{"formula": "InB3N4", "sg": "P-43m", "xc": "DFT-PBEsol", "mixing enthalpy with respect to F-43m BN and F-43m InN [meV/atom]": 700.7}